{"compound": "D019 ZrNi3", "space_group": "P63/mmc", "method": "r2SCAN", "ω_max [1/cm]": 264, "mean vibrational frequency [1/cm]": 191, "Debye temp. (from avg. phonon frequency) [K]": 366, "maximum phonon gap [1/cm]": 0, "zero-point energy [meV/atom]": 35.5, "specific isochoric heat capacity cv at T = 298 K [J g⁻¹ K⁻¹]": 0.347}
{"compound": "Ru3SrO12", "space_group": "R3c", "method": "r2SCAN", "remark": "has imaginary modes; may be too low, without LO-TO splitting", "ω_max [1/cm]": 971}
{"compound": "L21 AlHfCo2", "method": "r2SCAN", "ω_max [1/cm]": 346, "mean vibrational frequency [1/cm]": 213, "Debye temp. (from avg. phonon frequency) [K]": 408, "maximum phonon gap [1/cm]": 61, "zero-point energy [meV/atom]": 39.6, "specific isochoric heat capacity cv at T = 298 K [J g⁻¹ K⁻¹]": 0.281}
{"compound": "Cu3YS3", "space_group": "R-3", "method": "r2SCAN", "ω_max [1/cm]": 338, "mean vibrational frequency [1/cm]": 176, "Debye temp. (from avg. phonon frequency) [K]": 337, "maximum phonon gap [1/cm]": 47, "zero-point energy [meV/atom]": 32.6, "specific isochoric heat capacity cv at T = 298 K [J g⁻¹ K⁻¹]": 0.432}
{"compound": "CaBa3Si2", "space_group": "Ibam", "method": "r2SCAN", "remark": "may be too low, without LO-TO splitting", "ω_max [1/cm]": 246}
{"compound": "CoCa6N5", "space_group": "P63/mcm", "method": "r2SCAN", "ω_max [1/cm]": 710, "highest zone-centre LO frequency [1/cm]": 703, "mean vibrational frequency [1/cm]": 289, "Debye temp. (from avg. phonon frequency) [K]": 553, "maximum phonon gap [1/cm]": 105, "zero-point energy [meV/atom]": 53.7}
{"compound": "TaMoN", "space_group": "P4/nmm", "method": "r2SCAN", "ω_max [1/cm]": 604, "mean vibrational frequency [1/cm]": 305, "Debye temp. (from avg. phonon frequency) [K]": 584, "maximum phonon gap [1/cm]": 138, "zero-point energy [meV/atom]": 56.7, "specific isochoric heat capacity cv at T = 298 K [J g⁻¹ K⁻¹]": 0.209}
{"compound": "Ta3N5", "space_group": "Cmcm", "method": "r2SCAN", "ω_max [1/cm]": 954, "highest zone-centre LO frequency [1/cm]": 954, "mean vibrational frequency [1/cm]": 401, "Debye temp. (from avg. phonon frequency) [K]": 770, "maximum phonon gap [1/cm]": 0, "zero-point energy [meV/atom]": 74.7}
{"compound": "CuSrAs", "space_group": "P63/mmc", "method": "r2SCAN", "remark": "may be too low, without LO-TO splitting", "ω_max [1/cm]": 220}
{"compound": "FeSi64", "space_group": "P-43m", "method": "r2SCAN", "remark": "may be too low, without LO-TO splitting", "ω_max [1/cm]": 515}
{"compound": "Zr3AlC", "space_group": "Cmcm", "method": "r2SCAN", "ω_max [1/cm]": 549, "mean vibrational frequency [1/cm]": 254, "Debye temp. (from avg. phonon frequency) [K]": 487, "maximum phonon gap [1/cm]": 163, "zero-point energy [meV/atom]": 47.3, "specific isochoric heat capacity cv at T = 298 K [J g⁻¹ K⁻¹]": 0.345}
{"compound": "Ga2CuNb", "space_group": "P4/mmm", "method": "r2SCAN", "ω_max [1/cm]": 298, "mean vibrational frequency [1/cm]": 166, "Debye temp. (from avg. phonon frequency) [K]": 318, "maximum phonon gap [1/cm]": 0, "zero-point energy [meV/atom]": 30.8, "specific isochoric heat capacity cv at T = 298 K [J g⁻¹ K⁻¹]": 0.318}
{"compound": "Be2ZnTe3", "space_group": "Cc", "method": "r2SCAN", "ω_max [1/cm]": 490, "highest zone-centre LO frequency [1/cm]": 475, "mean vibrational frequency [1/cm]": 224, "Debye temp. (from avg. phonon frequency) [K]": 430, "maximum phonon gap [1/cm]": 196, "zero-point energy [meV/atom]": 41.7}
{"compound": "Fe2TbB2", "space_group": "I4/mmm", "method": "r2SCAN", "ω_max [1/cm]": 572, "mean vibrational frequency [1/cm]": 309, "Debye temp. (from avg. phonon frequency) [K]": 593, "maximum phonon gap [1/cm]": 22, "zero-point energy [meV/atom]": 57.5, "specific isochoric heat capacity cv at T = 298 K [J g⁻¹ K⁻¹]": 0.346}
{"compound": "Ti7Ga2O6", "space_group": "C2/m", "method": "r2SCAN", "remark": "may be too low, without LO-TO splitting", "ω_max [1/cm]": 690}
{"compound": "rhombohedral arsenic", "method": "r2SCAN+rVV10", "ω_max [1/cm]": 268, "mean vibrational frequency [1/cm]": 152, "Debye temp. (from avg. phonon frequency) [K]": 291, "maximum phonon gap [1/cm]": 34, "zero-point energy [meV/atom]": 28.2, "specific isochoric heat capacity cv at T = 298 K [J g⁻¹ K⁻¹]": 0.316, "observed": "Debye temperature 285 K (rhombohedral)"}
{"compound": "V4GaLiO8", "space_group": "I-4", "method": "r2SCAN+U", "ω_max [1/cm]": 704, "mean vibrational frequency [1/cm]": 400, "Debye temp. (from avg. phonon frequency) [K]": 767, "maximum phonon gap [1/cm]": 19, "zero-point energy [meV/atom]": 74.4, "specific isochoric heat capacity cv at T = 298 K [J g⁻¹ K⁻¹]": 0.622}
{"compound": "Ti7SiN8", "space_group": "Fm-3m", "method": "r2SCAN", "ω_max [1/cm]": 656, "mean vibrational frequency [1/cm]": 399, "Debye temp. (from avg. phonon frequency) [K]": 765, "maximum phonon gap [1/cm]": 62, "zero-point energy [meV/atom]": 74.2, "specific isochoric heat capacity cv at T = 298 K [J g⁻¹ K⁻¹]": 0.612}
{"compound": "CrRh3", "space_group": "Pm-3m", "method": "r2SCAN", "ω_max [1/cm]": 275, "mean vibrational frequency [1/cm]": 179, "Debye temp. (from avg. phonon frequency) [K]": 343, "maximum phonon gap [1/cm]": 0, "zero-point energy [meV/atom]": 33.3, "specific isochoric heat capacity cv at T = 298 K [J g⁻¹ K⁻¹]": 0.259}
{"compound": "BiTlRb2", "space_group": "P21/m", "method": "r2SCAN+rVV10", "ω_max [1/cm]": 104, "highest zone-centre LO frequency [1/cm]": 103, "mean vibrational frequency [1/cm]": 60, "Debye temp. (from avg. phonon frequency) [K]": 114, "maximum phonon gap [1/cm]": 0, "zero-point energy [meV/atom]": 11.1}
{"compound": "AgFeC2O6", "space_group": "R-3", "method": "r2SCAN+U", "ω_max [1/cm]": 1519, "highest zone-centre LO frequency [1/cm]": 1503, "mean vibrational frequency [1/cm]": 540, "Debye temp. (from avg. phonon frequency) [K]": 1037, "maximum phonon gap [1/cm]": 281, "zero-point energy [meV/atom]": 100.5}
{"compound": "copper germanium selenide", "space_group": "Cc", "method": "r2SCAN", "remark": "may be too low, without LO-TO splitting", "ω_max [1/cm]": 279}
{"compound": "RhPSe", "space_group": "P213", "method": "r2SCAN", "ω_max [1/cm]": 412, "highest zone-centre LO frequency [1/cm]": 408, "mean vibrational frequency [1/cm]": 253, "Debye temp. (from avg. phonon frequency) [K]": 486, "maximum phonon gap [1/cm]": 84, "zero-point energy [meV/atom]": 47.1}
{"compound": "Bi2Ca3Te6", "space_group": "R-3m", "method": "r2SCAN+rVV10", "ω_max [1/cm]": 229, "highest zone-centre LO frequency [1/cm]": 229, "mean vibrational frequency [1/cm]": 107, "Debye temp. (from avg. phonon frequency) [K]": 205, "maximum phonon gap [1/cm]": 0, "zero-point energy [meV/atom]": 19.9}